Ti$_{2}$VC$_{3}$ in I4/mmm, No. 139, N substituting for C (next to 5 Ti and 1 V), 6.67% N doping by r2SCAN+rVV10 -> DOS near E$_{F}$ (about ±0.4 eV) 0.362 states/eV per atom